r²SCAN predicts that Zr2CrAg (space group P4/mmm) has a density of 7.662 g/cm³, a mean distance to the nearest neighbour of 2.828 Å, a lattice constant a of 3.230 Å, a lattice constant c of 7.111 Å and a mean distance from the Cr site to its 8 nearest neighbours of 2.755 Å.
HSE06+D3(BJ) gives CH3BrClF (space group Pnma) a volume of 15.0 Å³/atom.
WC predicts that MoMnIrGe (space group F-43m) (uniaxially strained by +2% along [001]) (remark: doubtful) has a calculated band gap of 0.00 eV.
CHGNet 0.3.0 (machine-learned potential) gives Y2Pd2In (space group P4/mbm) a bulk modulus of 71 GPa.
vdW-DF-cx gives tetragonal BaCu2S2 (uniaxially strained by -0.75% along [110]) a lowest optical phonon at the zone centre (negative if imaginary) of 81.48 cm⁻¹.
SevenNet-0 (machine-learned potential) gives BiSO (space group I4/mmm) a lowest optical phonon at the zone centre (negative if imaginary) of 57.85 cm⁻¹.
LAK predicts that Ti3MoCo3Al (space group P-6m2) (remark: doubtful: it includes the strain energy of another functional's geometry) has a formation energy of 0.21 eV/atom.
rVV10 gives C26H12Br4GaS14 (space group P21/m) ((001) plane strained biaxially by +0.8%) a density of states within about 0.4 eV of the Fermi level of 0.059 states/eV per atom, an energy relative to the unstrained cell of 0.138 meV/atom and a mean in-plane stress, positive in tension of 0.125 GPa.
DFT-LDA gives Au2Bi2O2SSe (space group P4mm) a formation energy of -0.70 eV/atom.
GGA-PBEsol predicts that ordered Ta1.5Nb0.5O5 (space group Cm) ((001) plane strained biaxially by -1.6%) has a mean electron effective mass of 0.73 m_e.
GGA-PBEsol gives AgAu3Al4O8 (space group Imm2) a formation energy of -2.01 eV/atom.
PET-OMat-S (machine-learned potential) predicts that LaPdCuLi (space group R3m) has a shear modulus (Hill average) of 24.22 GPa, a Young's modulus (Hill average) of 63.70 GPa, an elastic constant C11 of 87.47 GPa, an elastic constant C12 of 35.60 GPa, an elastic constant C13 of 44.00 GPa and an elastic constant C33 of 96.64 GPa.
r²SCAN gives SrPtSn2Ge (space group I4mm) a formation energy of -0.66 eV/atom.
rev-vdW-DF2 gives ScBr2I (space group C2/m) ((001) plane strained biaxially by +2.4%) a volume of 34.1 Å³/atom.
r2SCAN+D3(BJ) predicts that V2ReS6 (space group Cm) (uniaxially strained by -1.5% along [010]) has a density of states within about 0.2 eV of the Fermi level of 0.406 states/eV per atom, an energy relative to the unstrained cell of 2.572 meV/atom and a uniaxial stress, positive in tension of -3.235 GPa.
HSE gives Ta2WMoN4 (space group P3m1) (remark: doubtful: it includes the strain energy of another functional's geometry) a formation energy of -0.75 eV/atom.
CAM-B3LYP gives KBaSb (space group F-43m) a Poisson's ratio (Hill average) of 0.270, a longitudinal speed of sound in a polycrystal of 3.215 km/s, a transverse speed of sound in a polycrystal of 1.804 km/s and an elastic Debye temperature of 165.5 K.
rev-vdW-DF2 predicts that arsenious sulfide (space group P-1) ((001) plane strained biaxially by +1%) has a hole mass (harmonic mean over directions) of 1.260 m_e, an energy relative to the unstrained cell of 0.673 meV/atom and a mean in-plane stress, positive in tension of 0.521 GPa.
r²SCAN gives RbCd4Bi3 (space group P4/mmm) a density of 7.227 g/cm³, a mean distance to the nearest neighbour of 3.113 Å, a lattice constant a of 4.826 Å, a lattice constant c of 11.46 Å and a mean distance from the Cd site to its 9 nearest neighbours of 3.295 Å.
r²SCAN gives ScNb3C2P2 (space group P3m1) (uniaxially strained by -0.5% along [1-100]) a lattice constant a of 3.292 Å, a lattice constant c of 11.85 Å, a density of 6.098 g/cm³, a mean distance to the nearest neighbour of 2.320 Å, a shortest distance from Nb to its first shell of neighbours of 2.225 Å and a longest distance from Nb to its first shell of neighbours of 2.254 Å.
TM predicts that ordered Cd0.75Hg0.25S (space group R3m) ((11-20) plane strained biaxially by +3%) has a volume of 26.0 Å³/atom.
r²SCAN predicts that Pb (space group Im-3m) (+1% uniaxial strain along [001], other dimensions held) has a mean distance to the nearest neighbour of 3.440 Å, a shortest distance from Pb to its first shell of neighbours of 3.440 Å and a longest distance from Pb to its first shell of neighbours of 3.440 Å.
LDA (VWN) gives Na2LiFeH6 (space group P-3m1) (spins parallel) a net magnetic moment of 0.10 μB/atom.
N12-SX predicts that Ir7In (space group Fm-3m) (on the lattice of Pt7In) has a calculated band gap of 0.00 eV.
DFT-LDA predicts that Zr6GeSb2 (space group P-62m) (P-62m chemical order, 42% hetero-pairs) has a calculated band gap of 0.00 eV.
MACE-MPA-0+D3(BJ) (machine-learned potential) predicts that CdHgOTe (space group P-4) ((001) plane strained biaxially by -1.5%) has an energy relative to the unstrained cell of 0.447 meV/atom and a mean in-plane stress, positive in tension of -0.209 GPa.
HSE gives Ag2CuSn2 (space group I4/mmm) a calculated band gap of 0.00 eV.
PET-MAD-S 1.6 (machine-learned potential) gives RaPbCl6 (space group R-3) (remark: without LO-TO splitting) a highest zone-center phonon frequency of 274 cm-1.
HSE predicts that RuSn2 (space group Fm-3m) has a bulk modulus of 124 GPa.
r²SCAN predicts that Ti2WRu3Si3 (space group Amm2) has a density of states within about 0.2 eV of the Fermi level of 0.656 states/eV per atom.
r²SCAN gives LiNbIrGa (space group F-43m) (remark: without LO-TO splitting) a highest zone-center phonon frequency of 433 cm-1.
revM06 predicts that LaSiTe3 (space group P-31m) has a calculated smallest direct gap of 3.123 eV.